Simulation summary

Q: What does TASK give for the (110) surface plane of tetragonal Pb<sub>2</sub>SeTe (space group I4<sub>1</sub>/amd) (8.9 Å film)?
A: The ionization energy is 4.85 eV.

Task: estimate the DFT-r2SCAN result for the (11-20) surface plane of hexagonal La<sub>2</sub>PtSe (space group P6<sub>3</sub>/mmc) (6.2 Å film).
Answer: ionization energy 2.85 eV

Task: estimate the DFT-r2SCAN result for the (11-20) surface plane of trigonal Cd<sub>2</sub>Se<sub>3</sub>Zn (space group P3m1) (8.4 Å film).
Answer: ionization energy 6.00 eV

Task: estimate the PBEsol+D3 result for the (001) surface plane of cubic MgS<sub>2</sub> (space group Pa-3) (12.1 Å film).
Answer: ionization energy 5.52 eV

Task: estimate the PBEsol+D3 result for the (010) surface plane of orthorhombic CdMgSe<sub>3</sub>Zn (space group Imm2) (6.2 Å film).
Answer: ionization energy 5.72 eV

Q: What does DFT-PBEsol give for the (100) surface plane of tetragonal BrCl<sub>3</sub>Cs<sub>2</sub>Sn (space group I4mm) (11.0 Å film)?
A: The ionization energy is 4.71 eV.

Q: What does HISS+SOC give for a 2D slab of orthorhombic MgO<sub>3</sub>Sn<sub>2</sub> (space group Pmm2) (1 layer) (remark: doubtful)?
A: The ionization energy is 5.11 eV.

Q: What does DFT-PBEsol give for the (001) surface of CaBi2O4 (space group C2/m) (12.2 Å film)?
A: The ionization energy is 5.62 eV.

Q: What does optB88-vdW give for the (110) surface plane of tetragonal PdSrTe (space group I4<sub>1</sub>md) (18.8 Å film)?
A: The ionization energy is 3.80 eV.

Task: estimate the DFT-r2SCAN result for the (110) surface plane of orthorhombic Bi<sub>2</sub>O<sub>6</sub>Se (space group Ccce) (8.0 Å film).
Answer: ionization energy 6.87 eV

Q: What does DFT-HSE06 give for a (001) film of RbNaMgO2 (about 9 Å thick (on the ordered crystal's own axes), with Cs for the outermost Rb)?
A: The ionization energy is 3.86 eV.

Q: What does r2SCAN+D3(BJ) give for a 2D slab of monoclinic MoSSe<sub>3</sub>W (space group Pm) (1 layer) (remark: doubtful)?
A: The ionization energy is 5.71 eV.

Task: estimate the DFT-r2SCAN result for the (110) surface of SrCuTaS4 (space group P21/m) (9.2 Å film).
Answer: ionization energy 5.64 eV

Task: estimate the DFT-PBEsol result for the (11-20) surface plane of rhombohedral FNdO (5.9 Å film) (remark: doubtful: the run may have ended in a false, metastable or unconverged electronic or spin state).
Answer: ionization energy 2.88 eV

Task: estimate the optB88-vdW result for the (100) surface plane of monoclinic AlInS<sub>2</sub> (space group C2) (20.0 Å film).
Answer: ionization energy 4.74 eV

Task: estimate the HSEsol result for the (010) surface plane of monoclinic Ag<sub>2</sub>S<sub>6</sub>Sc<sub>2</sub>Sn (space group C2/m) (16.7 Å film).
Answer: ionization energy 5.66 eV